Computed values

zinc-blende GaAs (F-43m), Ti interstitial, charge +1, spin 3/2, about Td symmetry, nucleus: Ti with 4 Ga at 2.63 Å and 6 As at 2.85 Å, part of the defect and with the most spin by DD-PBE0 on HSE06 geometries → Voronoi atomic spin population ρ 1.955 electrons